Relaxed structures from a DFT study of interstitial Cu at the As core of the 90° Shockley partial in AlAs (F-43m)

They can include metastable forms and reference structures, such as a clean host or a free molecule. Learned potentials proposed many of the starting structures, and made any amorphous part.

The defect in the dipole's cell (Al288As288Cu, charge +1), relaxed in r2SCAN:
577
Lattice="19.6482 -19.728 0.0167 22.0094 19.728 -0.0284 0 0 16.0645" pbc="T T T"
Al 22.732 -16.018 0.015
As 22.633 -13.557 0.008
As 10.981 -10.302 0.013
Al 20.297 -9.458 0.004
As 20.335 -6.996 0.004
As 27.236 -6.978 0.004
Al 22.654 -6.162 0.003
Al 29.546 -6.181 0.02
Al 8.62 -6.138 0.011
As 36.322 -3.818 -0.005
As 8.539 -3.668 0.015
As 22.769 -3.702 0.005
As 29.617 -3.722 0.023
Al 3.83 -2.866 0.007
Al 18.203 -2.89 -0.002
Al 25.088 -2.859 0.002
As 25.354 -0.406 0.013
Al 1.13 0.418 0.012
As 35.468 2.812 0.003
As 21.176 2.868 -0.003
As 28.16 2.869 0.01
Al 16.671 3.748 -0.004
Al 23.512 3.711 0
As 30.628 6.079 0.023
As 16.738 6.186 0.001
As 23.625 6.17 -0.001
Al 32.968 6.928 -0.009
Al 19.044 6.995 -0.004
Al 25.957 6.991 0.004
As 19.067 9.444 -0.003
As 25.998 9.455 -0.004
Al 14.463 10.234 0.017
Al 21.37 10.278 -0.01
Al 28.329 10.271 0.003
As 21.335 12.737 -0.018
As 28.31 12.742 -0.012
Al 16.743 13.471 -0.008
Al 23.641 13.565 -0.018
Al 18.923 16.818 -0.019
As 3.473 -0.417 0.077
Al 7.996 0.435 0.061
Al 30.571 3.583 0.08
As 14.443 12.674 0.052
Al 31.942 -3.011 0.192
Al 14.055 0.635 0.163
As 32.519 -0.611 0.713
Al 11.517 0.65 1.53
As 34.806 -0.642 1.764
As 12.251 -3.613 1.868
As 28.782 -0.449 1.946
As 10.954 2.987 1.938
As 16.988 -16.85 2.008
Al 19.298 -16.016 2.017
As 19.176 -13.56 2.014
As 26.063 -13.514 1.995
Al 14.47 -12.783 2.015
Al 21.485 -12.734 2.015
As 14.472 -10.298 2.01
As 21.452 -10.276 2.011
As 28.336 -10.256 1.998
Al 16.808 -9.467 2.014
Al 30.651 -9.501 2.007
Al 9.823 -9.43 2.024
Al 23.757 -9.439 2.013
As 30.647 -7.074 2.011
As 16.852 -6.994 2.017
As 23.789 -6.984 2.01
As 9.839 -6.93 2.017
Al 19.191 -6.176 2.014
Al 26.1 -6.168 2.008
Al 12.187 -6.106 1.953
As 5.051 -3.671 2.022
As 19.315 -3.712 2.02
As 26.19 -3.71 2.004
Al 35.176 -3.068 2.007
Al 14.675 -2.863 1.978
Al 21.654 -2.87 2.014
Al 28.499 -2.909 2.013
As 15.174 -0.432 2.045
As 21.928 -0.415 2.023
Al 17.491 0.416 2.006
Al 24.256 0.442 2.008
Al 39.407 0.433 1.997
As 4.232 2.871 2.001
As 17.742 2.865 2.003
As 24.651 2.886 2.016
Al 34.186 3.569 2.006
Al 20.058 3.703 2.007
Al 27.02 3.702 2.027
Al 6.482 3.771 1.972
Al 13.228 3.83 1.999
As 34.139 6.067 1.994
As 20.169 6.158 2.005
As 27.117 6.166 2.019
As 13.288 6.253 2.004
Al 29.474 6.945 2.035
Al 8.702 7.039 1.96
Al 15.605 6.997 2.01
Al 22.482 6.999 2.006
As 15.616 9.434 2.019
As 29.509 9.435 2.011
As 22.523 9.46 2.001
Al 17.918 10.247 2.008
Al 24.84 10.29 2.002
As 17.889 12.694 2.008
As 24.821 12.755 1.993
Al 20.178 13.54 1.996
Al 27.141 13.589 1.997
As 20.076 15.995 1.986
Al 22.358 16.844 1.984
As 22.067 19.302 2.004
Al 32.945 -6.305 2.103
Al 7.371 -2.799 2.055
Al 4.675 0.43 2.056
As 31.744 2.773 2.123
As 32.909 -3.875 2.229
As 7.071 -0.342 2.181
Al 31.043 0.403 2.403
As 11.808 -0.424 3.733
Al 11.179 -2.815 3.932
As 38.166 -0.429 3.913
Al 27.691 0.411 3.932
Al 35.786 0.41 3.854
As 20.456 -16.853 4.025
Al 22.75 -16.02 4.032
As 15.679 -13.574 4.017
As 22.632 -13.565 4.024
Al 18.004 -12.747 4.02
Al 24.924 -12.729 4.019
As 10.987 -10.29 4.028
As 17.98 -10.284 4.018
As 24.885 -10.281 4.018
Al 20.302 -9.459 4.019
Al 27.186 -9.476 4.011
Al 13.314 -9.429 4.011
As 20.344 -6.998 4.018
As 27.186 -7.041 4.017
As 13.338 -6.935 3.992
Al 29.503 -6.324 4.02
Al 22.661 -6.161 4.017
Al 15.695 -6.146 4.021
Al 8.685 -6.037 4.029
As 29.487 -3.908 4.003
As 36.317 -3.788 4.032
As 15.791 -3.669 4.028
As 22.782 -3.702 4.016
As 8.713 -3.513 4.037
Al 3.82 -2.874 4.025
Al 18.176 -2.874 4.025
Al 25.102 -2.87 4.012
As 3.512 -0.417 4.037
As 25.373 -0.414 4.001
Al 1.183 0.426 4.016
Al 14.076 0.427 4.044
Al 20.849 0.424 4.046
As 28.191 2.843 4.039
As 14.317 2.882 3.976
As 21.173 2.874 4.021
As 35.46 2.85 3.986
As 7.553 3.017 4.007
Al 16.623 3.699 4.007
Al 23.508 3.72 4.019
Al 37.801 3.692 3.978
Al 9.832 3.826 3.978
As 16.72 6.148 4.013
As 23.631 6.182 4.016
As 9.849 6.259 3.963
Al 32.981 6.944 4.009
Al 12.147 7.043 4.009
Al 19.028 6.972 4.012
Al 25.963 7.01 4.02
As 19.062 9.423 4.011
As 12.149 9.471 4.015
As 26.016 9.48 4.011
Al 14.471 10.21 4.035
Al 21.364 10.267 4.01
Al 28.351 10.311 4.011
As 21.335 12.724 4.003
As 28.362 12.8 4.001
Al 16.74 13.488 4.019
Al 23.639 13.557 4.001
As 23.53 16.015 3.992
Al 18.91 16.844 3.975
As 18.499 -0.422 4.065
Al 30.608 3.617 4.124
As 30.637 6.103 4.065
As 14.463 12.639 4.067
Al 31.709 -3.047 4.224
Al 8.045 0.624 4.284
As 31.182 -0.627 4.733
Al 10.366 0.647 5.381
As 28.895 -0.606 5.806
As 34.853 -0.489 5.867
Al 39.335 0.416 5.933
As 10.968 2.966 5.943
As 16.968 -16.859 6.017
Al 19.285 -16.028 6.03
As 19.168 -13.568 6.031
As 26.062 -13.512 6.044
Al 14.512 -12.738 6.026
Al 21.478 -12.743 6.033
As 14.493 -10.266 6.016
As 21.446 -10.283 6.03
As 28.337 -10.256 6.022
Al 16.826 -9.452 6.025
Al 30.648 -9.482 6.044
Al 9.826 -9.424 6.036
Al 23.75 -9.45 6.025
As 16.869 -6.985 6.018
As 23.778 -6.997 6.028
As 9.841 -6.927 6.035
Al 19.206 -6.169 6.025
Al 26.089 -6.198 6.029
Al 12.187 -6.098 6.019
As 5.028 -3.705 6.026
As 19.336 -3.708 6.021
As 26.162 -3.748 6.028
As 12.245 -3.602 6.021
Al 28.478 -3.027 6.009
Al 35.145 -2.953 6.007
Al 21.678 -2.867 6.028
Al 7.336 -2.826 6.034
As 21.999 -0.416 6.03
Al 24.333 0.44 6.025
As 4.224 2.877 6.035
As 17.72 2.863 6.024
As 24.655 2.89 6.025
Al 20.045 3.7 6.025
Al 27.016 3.704 6.023
Al 34.275 3.684 6.028
Al 6.482 3.772 6.04
Al 13.241 3.771 5.969
As 13.284 6.208 6.004
As 20.161 6.157 6.024
As 27.119 6.169 6.026
As 34.195 6.151 6.013
Al 8.706 7.034 5.987
Al 15.596 6.977 6.021
Al 22.477 6.995 6.023
Al 29.463 6.983 6.046
As 15.618 9.412 6.035
As 22.519 9.453 6.02
As 29.504 9.462 6.025
Al 17.918 10.233 6.019
Al 24.837 10.28 6.019
As 17.897 12.678 6.013
As 24.812 12.741 6.01
Al 20.176 13.549 6.005
Al 27.131 13.565 6.007
As 20.069 16.011 5.985
Al 22.354 16.855 5.994
As 22.045 19.314 5.975
As 30.644 -7.049 6.051
Al 32.954 -6.302 6.082
As 32.926 -3.868 6.14
Al 14.652 -2.841 6.059
As 6.815 -0.414 6.144
Al 4.526 0.422 6.09
Al 17.369 0.421 6.074
As 31.942 2.827 6.129
As 14.979 -0.381 6.157
Al 32.627 0.442 6.379
As 10.36 -0.393 7.7
Al 35.987 0.383 7.839
Al 10.865 -2.821 7.948
Al 9.866 3.806 7.949
As 20.439 -16.855 8.043
As 15.681 -13.57 8.037
As 22.632 -13.557 8.043
Al 18.006 -12.742 8.041
Al 24.915 -12.686 8.037
As 10.988 -10.28 8.047
As 17.98 -10.276 8.038
As 24.898 -10.239 8.036
Al 13.323 -9.451 8.029
Al 20.303 -9.453 8.039
Al 27.206 -9.431 8.029
As 13.367 -6.973 8.008
As 20.346 -6.989 8.038
As 27.234 -6.982 8.039
Al 15.717 -6.171 8.031
Al 22.668 -6.155 8.04
Al 8.622 -6.136 8.047
As 36.31 -3.808 7.989
As 15.846 -3.706 8.027
As 22.8 -3.692 8.038
Al 3.831 -2.866 8.043
Al 18.21 -2.885 8.034
Al 25.13 -2.856 8.04
As 18.552 -0.437 8.026
As 25.549 -0.409 7.97
As 38.298 -0.44 7.965
Al 1.127 0.418 8.048
Al 20.88 0.422 8.024
Al 27.949 0.419 7.97
As 35.478 2.818 8.016
As 7.631 2.893 8.023
As 21.177 2.872 8.03
As 28.229 2.865 8.002
As 14.342 3.032 8.02
Al 23.512 3.716 8.032
Al 37.8 3.694 8.009
Al 16.667 3.752 8.033
As 30.641 6.124 8.044
As 9.849 6.238 7.991
As 16.734 6.189 8.036
As 23.626 6.174 8.032
Al 12.152 7.015 8.014
Al 19.041 6.998 8.033
Al 25.959 6.99 8.035
Al 32.985 6.956 8.024
As 12.151 9.448 8.028
As 19.066 9.446 8.033
As 26 9.455 8.029
Al 14.467 10.208 8.041
Al 21.368 10.281 8.026
Al 28.329 10.274 8.038
As 21.335 12.739 8.018
As 28.311 12.744 8.024
Al 16.738 13.476 8.009
Al 23.641 13.566 8.017
As 23.534 16.025 8.006
Al 18.909 16.825 7.992
Al 22.732 -16.017 8.05
Al 29.546 -6.193 8.057
As 8.54 -3.667 8.051
As 29.612 -3.731 8.054
As 3.471 -0.417 8.112
Al 7.998 0.436 8.098
Al 30.625 3.644 8.082
As 14.453 12.638 8.063
Al 31.944 -3.027 8.201
Al 14.048 0.637 8.201
As 32.509 -0.619 8.613
Al 11.515 0.651 9.566
As 34.809 -0.643 9.708
As 12.252 -3.613 9.902
As 16.979 -16.856 10.04
As 19.174 -13.562 10.049
As 26.063 -13.511 10.029
Al 14.473 -12.783 10.046
As 14.476 -10.297 10.042
As 21.456 -10.274 10.046
As 28.333 -10.25 10.035
Al 16.811 -9.465 10.047
Al 30.643 -9.485 10.049
Al 23.762 -9.433 10.048
As 16.858 -6.991 10.05
As 23.802 -6.977 10.046
Al 19.198 -6.172 10.047
Al 26.113 -6.153 10.048
Al 12.188 -6.105 9.988
As 19.331 -3.707 10.05
As 26.225 -3.695 10.049
Al 35.167 -3.07 10.006
Al 14.676 -2.862 10.011
Al 21.676 -2.865 10.043
As 22 -0.413 10.022
As 28.865 -0.433 10.045
Al 17.492 0.419 10.037
Al 24.361 0.426 9.985
Al 39.346 0.42 9.999
As 4.232 2.872 10.036
As 17.742 2.869 10.037
As 24.674 2.878 10.026
As 10.953 2.987 9.973
Al 34.18 3.566 10.021
Al 20.059 3.706 10.039
Al 27.046 3.679 10.035
Al 6.482 3.774 10.006
Al 13.227 3.831 10.034
As 27.129 6.149 10.036
As 34.147 6.067 10.021
As 20.168 6.161 10.039
As 13.288 6.254 10.04
Al 8.701 7.044 9.995
Al 15.604 7 10.047
Al 22.482 7 10.04
As 29.511 9.436 10.045
As 22.522 9.461 10.035
Al 17.913 10.255 10.04
Al 24.84 10.289 10.035
As 17.879 12.704 10.034
As 24.82 12.754 10.028
Al 20.168 13.548 10.025
Al 27.14 13.588 10.033
As 20.059 16.004 10.007
Al 22.343 16.849 10.01
As 22.026 19.304 10.019
Al 19.289 -16.02 10.051
Al 21.483 -12.733 10.05
Al 9.826 -9.429 10.062
As 30.639 -7.055 10.062
As 9.84 -6.93 10.053
Al 32.956 -6.346 10.106
As 5.05 -3.672 10.057
Al 28.542 -2.886 10.069
Al 7.37 -2.799 10.09
As 15.175 -0.431 10.077
Al 4.671 0.431 10.091
As 31.75 2.809 10.111
Al 29.478 6.947 10.067
As 15.614 9.436 10.057
As 32.933 -3.943 10.195
As 7.069 -0.342 10.215
Al 31.163 0.412 10.36
As 11.809 -0.425 11.768
As 38.138 -0.427 11.939
Al 35.702 0.35 11.871
As 15.665 -13.598 12.05
Al 13.311 -9.438 12.044
Al 27.2 -9.439 12.047
As 13.338 -6.942 12.025
As 22.793 -3.701 12.049
Al 18.18 -2.874 12.049
Al 11.178 -2.815 11.965
As 25.384 -0.413 12.021
Al 1.158 0.423 12.035
Al 20.878 0.419 12.044
As 35.425 2.803 12.008
As 14.319 2.882 12.008
As 21.184 2.87 12.043
As 7.555 3.018 12.04
Al 16.624 3.703 12.041
Al 23.523 3.706 12.039
Al 37.771 3.662 12.012
Al 9.832 3.83 12.012
As 23.637 6.171 12.041
As 9.85 6.262 11.997
Al 32.98 6.921 12.041
Al 12.147 7.049 12.042
Al 19.028 6.977 12.045
Al 25.97 6.998 12.042
As 19.058 9.429 12.043
As 12.149 9.477 12.048
As 26.018 9.471 12.039
Al 21.36 10.271 12.042
Al 28.352 10.304 12.046
As 21.327 12.73 12.033
As 28.362 12.795 12.035
Al 16.731 13.5 12.046
Al 23.632 13.559 12.032
As 23.519 16.018 12.02
Al 18.897 16.854 12.002
As 20.452 -16.853 12.056
Al 22.748 -16.016 12.064
As 22.637 -13.559 12.057
Al 17.992 -12.759 12.054
Al 24.928 -12.715 12.053
As 10.987 -10.307 12.063
As 17.976 -10.293 12.051
As 24.9 -10.262 12.053
Al 20.299 -9.463 12.053
As 20.346 -7 12.05
As 27.22 -6.994 12.058
Al 22.664 -6.158 12.052
Al 29.529 -6.212 12.07
Al 15.694 -6.149 12.052
Al 8.684 -6.039 12.063
As 29.572 -3.772 12.081
As 36.302 -3.777 12.052
As 15.794 -3.671 12.057
As 8.713 -3.514 12.07
Al 3.811 -2.873 12.055
Al 25.118 -2.864 12.058
As 3.494 -0.416 12.063
As 18.519 -0.423 12.08
Al 14.077 0.427 12.076
Al 27.717 0.399 12.063
As 28.179 2.845 12.066
Al 30.59 3.599 12.124
As 30.634 6.089 12.098
As 16.72 6.153 12.05
Al 14.469 10.222 12.074
As 14.455 12.65 12.105
Al 31.851 -2.962 12.169
As 32.329 -0.596 12.186
Al 8.045 0.625 12.316
Al 10.366 0.648 13.413
Cu 30.694 0.527 13.49
As 14.478 -10.295 14.048
As 16.86 -6.998 14.049
As 19.326 -3.716 14.049
Al 24.304 0.433 14.042
Al 39.32 0.406 13.959
As 10.97 2.967 13.974
Al 34.229 3.591 14.048
Al 13.243 3.772 14
As 34.164 6.08 14.049
As 13.286 6.208 14.033
Al 8.708 7.044 14.018
Al 22.482 6.988 14.049
As 22.519 9.449 14.047
Al 24.837 10.275 14.046
As 17.889 12.687 14.044
As 24.809 12.738 14.038
Al 20.17 13.554 14.038
Al 27.128 13.564 14.037
As 20.058 16.014 14.017
Al 22.344 16.856 14.025
As 22.037 19.315 14.006
As 16.955 -16.868 14.05
Al 19.275 -16.033 14.06
As 19.165 -13.573 14.063
As 26.065 -13.507 14.075
Al 14.485 -12.776 14.057
Al 21.476 -12.742 14.064
As 21.448 -10.282 14.062
As 28.343 -10.244 14.053
Al 16.813 -9.468 14.056
Al 30.65 -9.46 14.071
Al 9.824 -9.435 14.068
Al 23.754 -9.44 14.057
As 23.788 -6.987 14.062
As 30.653 -7.024 14.081
As 9.841 -6.935 14.066
Al 32.958 -6.259 14.124
Al 19.197 -6.178 14.054
Al 26.097 -6.163 14.064
Al 12.186 -6.103 14.05
As 5.024 -3.705 14.054
As 26.196 -3.716 14.074
As 12.246 -3.606 14.052
Al 35.179 -2.97 14.073
Al 21.667 -2.873 14.052
Al 28.5 -2.883 14.074
Al 7.332 -2.825 14.064
Al 14.653 -2.843 14.088
As 28.717 -0.469 14.084
As 35.096 -0.5 14.053
As 21.976 -0.422 14.05
Al 4.519 0.422 14.114
Al 17.383 0.417 14.093
As 4.225 2.879 14.064
As 17.726 2.86 14.052
As 24.653 2.882 14.055
Al 20.053 3.695 14.05
Al 27.011 3.706 14.061
Al 6.483 3.776 14.071
As 20.165 6.153 14.052
As 27.114 6.17 14.058
Al 15.596 6.987 14.057
Al 29.463 6.963 14.085
As 15.614 9.425 14.077
As 29.505 9.447 14.059
Al 17.916 10.241 14.051
As 32.932 -3.823 14.179
As 6.81 -0.414 14.172
As 14.989 -0.384 14.183
As 31.841 2.713 14.174
Al 32.842 0.311 14.456
As 10.358 -0.394 15.729
As 13.362 -6.983 16.038
Al 10.864 -2.822 15.978
As 38.381 -0.443 16.049
Al 27.679 0.444 16.03
Al 36.097 0.401 16.027
Al 37.795 3.694 16.043
Al 9.867 3.807 15.979
As 9.852 6.24 16.019
Al 12.155 7.016 16.041
As 12.156 9.448 16.049
As 23.533 16.024 16.034
As 20.439 -16.856 16.071
As 15.676 -13.573 16.07
Al 18.002 -12.746 16.071
Al 24.916 -12.685 16.068
As 17.974 -10.281 16.069
As 24.9 -10.238 16.067
Al 13.315 -9.464 16.059
Al 27.207 -9.427 16.06
Al 15.711 -6.177 16.061
As 15.84 -3.712 16.057
As 18.544 -0.442 16.056
Al 20.869 0.419 16.053
As 7.632 2.894 16.052
As 14.345 3.03 16.05
